First-principles data

[r²SCAN] tetragonal CoKO2 (space group I-42d): Néel point = 793 K, mean-field transition temperature TMF = 1210 K, Weiss constant θ = -1130 K, bandwidth of the spin-wave dispersion = 188 meV, spin-wave velocity along the fastest direction = 56 km/s
[r²SCAN] monoclinic TiSc2Te4 (space group C2/m): Néel point = 63 K, mean-field transition temperature TMF = 233 K, Weiss constant θ = -212 K, bandwidth of the spin-wave dispersion = 84 meV, spin-wave velocity along the fastest direction = 44 km/s